Co6NbTa (P-6m2), neutral O interstitial, periodic cell with 24 atoms by r²SCAN+rVV10 => density of electronic states g(E) within roughly 0.4 eV on either side of the Fermi level 0.857 states/eV per atom